Calculated properties

crystal  space group  case  theory  surface formation energy [J/m^2]
CrCs2H4F10(10-1) slab  P2_1/c  H termination above F, F and F  r²SCAN+U  0.2
CrLaOS2(100) slab  Pnma  S termination above Cr  r²SCAN  0.9
NiV2O6  P-1  (11-1) surface, ending in 3 O over Ni  r²SCAN+U  0.7
NiMgO2(100) slab  I4_1/amd  NiMgO2 termination above NiMgO2  r²SCAN+U  1.1
Tm(OH)2Cl  P21/m  (100) surface, ending in O over H  r²SCAN+rVV10  0.5
C6H4CuN5(011) slab  P-1  half a layer of H termination above H  r²SCAN+rVV10  0.1
HgCu2GeTe2Se2(100) slab  C2  half a layer of Cu termination above Te  r²SCAN+rVV10  0.4
Bi2MoO6  Pca21  (110) surface, ending in O over BiO2  r²SCAN  0.5
PrTeCl(001) slab  P4/nmm  half a layer of Cl termination above Pr  r²SCAN+rVV10  0.6
monoclinic ZnAs2(001) slab  -  ZnAs termination above ZnAs and 2 As  r²SCAN  0.6
NbPrNaKO5(100) slab  P4/nmm  2 O termination above KNaPrNbO  r²SCAN  0.9
NiAs-type PtSn  P63/mmc  (10-11) surface, ending in half a plane of Pt over Sn  r²SCAN  1.2
LaCuOTe  P4/nmm  (101) surface, ending in La over CuO  r²SCAN  0.6
RhSr2O4(001) slab  I4_1/acd  O termination above Sr  r²SCAN  0.7
TiBa2As3(201) slab  Cmcm  Ba termination above As  r²SCAN+rVV10  0.7
LaPd4In2  I4/mmm  (001) surface, ending in half a plane of In over LaPd4  r²SCAN  1.1
PtIn2  Fm-3m  (110) surface, ending in half a plane of PtIn2 over PtIn2  r²SCAN  1.0
Cu2MgLa2(201) slab  P4/mbm  Cu termination above La  r²SCAN  0.9
WCu2O5(40-1) slab  C2/m  O (out of 5 O) termination above CuW0.5 (out of Cu4W2), 1.5 O (out of 5 O), 3.5 O (out of 5 O), Cu3W1.5 (out of Cu4W2), 4 O (out of 5 O) and 5 O  r²SCAN  0.6
RhNiAg2O4(11-1) slab  P2/m  2 O termination above Ag2NiRh  r²SCAN  1.0
Pd4Zr3(10-11) slab  R-3  half a layer of Pd termination above Pd and Zr  r²SCAN  1.8
SrMg4Ga2  Cmmm  (131) surface, ending in Ga over 2 Mg  r²SCAN  0.8
RuAsTe(100) slab  P2_1/c  Te termination above Ru  r²SCAN  0.9
Ge3O4(110) slab  P4_2/mbc  Ge termination above O  r²SCAN  0.3